Zn2SrBa [P4/mmm] by r²SCAN → mean Bader basin volume (Ba) 30.3 Å³, mean Bader basin volume (Sr) 23.0 Å³, mean Bader basin volume (Zn) 36.5 Å³
IrScSrO6 [P312] by r²SCAN → mean Bader basin volume (Sr) 17.6 Å³, mean Bader basin volume (Sc) 8.4 Å³, mean Bader basin volume (Ir) 10.1 Å³, mean Bader basin volume (O) 15.4 Å³
Bi2TiY6 [P-62m] by r2SCAN+rVV10 → mean Bader basin volume (Y) 21.8 Å³, mean Bader basin volume (Ti) 43.5 Å³, mean Bader basin volume (Bi) 45.1 Å³
RhNi2Ba [Pmmn] by r²SCAN → mean Bader basin volume (Ba) 28.1 Å³, mean Bader basin volume (Ni) 15.8 Å³, mean Bader basin volume (Rh) 23.0 Å³
NpAlLaO6 [P-31c] by r2SCAN+U → mean Bader basin volume (La) 19.3 Å³, mean Bader basin volume (Al) 3.2 Å³, mean Bader basin volume (Np) 14.0 Å³, mean Bader basin volume (O) 14.7 Å³
Bi3In3Sc10 [P-62m] by r²SCAN → mean Bader basin volume (Sc) 15.1 Å³, mean Bader basin volume (In) 38.6 Å³, mean Bader basin volume (Bi) 39.5 Å³
InNa5I6 [C2/m] by r2SCAN+rVV10 → mean Bader basin volume (Na) 10.4 Å³, mean Bader basin volume (In) 30.3 Å³, mean Bader basin volume (I) 55.0 Å³
LiBePO4 [R3] by r²SCAN → mean Bader basin volume (Li) 3.0 Å³, mean Bader basin volume (Be) 1.4 Å³, mean Bader basin volume (P) 2.7 Å³, mean Bader basin volume (O) 15.1 Å³
Ru2Pu2CP2 [C2/m] by r²SCAN → mean Bader basin volume (Pu) 19.7 Å³, mean Bader basin volume (Ru) 15.7 Å³, mean Bader basin volume (C) 11.2 Å³, mean Bader basin volume (P) 18.0 Å³
InCuPt6 [P4/mmm] by r²SCAN → mean Bader basin volume (Pt) 16.7 Å³, mean Bader basin volume (Cu) 10.0 Å³, mean Bader basin volume (In) 12.5 Å³
Y5Al2 [Ibam] by r²SCAN → mean Bader basin volume (Y) 22.5 Å³, mean Bader basin volume (Al) 42.1 Å³
Pb4HgK3 [Pmmn] by r²SCAN → mean Bader basin volume (K) 26.1 Å³, mean Bader basin volume (Hg) 37.2 Å³, mean Bader basin volume (Pb) 49.3 Å³